1. ScYN2 [Pmm2]: DFT (r2SCAN) heat of formation -2.0 eV/atom
2. orthorhombic Ta2HfCN2 [Immm]: r2SCAN+SOC heat of formation -1.2 eV/atom
3. Cs2CoS2F [P-3m1]: hybrid DFT (HSE06) heat of formation -1.3 eV/atom
4. WRu3Si2 [P4/mmm]: DFT (LDA) (remark: doubtful: it includes the strain energy of another functional's geometry) heat of formation -0.5 eV/atom
5. LiVOsSi [F-43m]: hybrid DFT (HSE06) (remark: doubtful: it includes the strain energy of another functional's geometry) heat of formation -0.6 eV/atom
6. monoclinic Sn7Ge6PbSi2 [Pm]: DFT (LDA) heat of formation 0.1 eV/atom
7. ZnRh2O4 [Fd-3m]: DFT-PBEsol heat of formation -1.0 eV/atom
8. MgZn2PBr3 [Pm]: r2SCAN+rVV10 heat of formation -1.1 eV/atom
9. cubic CoKCs2H6 [Fm-3m]: hybrid DFT (HSE06) heat of formation -0.2 eV/atom
10. monoclinic MgCa3C6 [Pm]: PBEsol+D3(BJ) (remark: doubtful: it includes the strain energy of another functional's geometry) heat of formation 0.0 eV/atom
11. hexagonal NiVSi [P6_3/mmc]: hybrid DFT (HSE06) heat of formation -0.5 eV/atom
12. tetragonal InTaMg2 [P4/mmm]: DFT-PBEsol heat of formation 0.2 eV/atom